Simulation summary

formula	system	method	remark	isotropic ¹⁰¹Ru hyperfine coupling a [MHz]	axial ¹⁰¹Ru hyperfine coupling b (A∥ = a + 2b) [MHz]
cubic diamond (C)	substitutional ruthenium, charge +1, spin 1/2, about D2d symmetry, nucleus: Ru with 12 C at 1.82 to 2.58 Å, part of the defect and with the most spin	HSE06	transition-metal guests' couplings missed their lab check; the orbital term is left out, and may be large	37.2	-33.9